Calculated properties

α-cristobalite SiO2(101) with 4.9 F atoms per nm², ligand transfer F* + SnCl2 → Cl* + SnFCl, which hands Cl to a top Si atom (originally bonded to 3 O and 1 F), 1.63 nm² cell | r²SCAN+rVV10 | chlorine-silicon distance in the transition-state geometry, for the bond that forms 2.12 angstrom | tin-fluorine distance in the transition-state geometry, for the bond that forms 2.04 angstrom | tin-chlorine distance in the transition-state geometry, for the bond that breaks 2.80 angstrom | fluorine-silicon distance in the transition-state geometry, for the bond that breaks 2.23 angstrom | lower bound on the magnitude of the transition-state imaginary frequency 102 cm^-1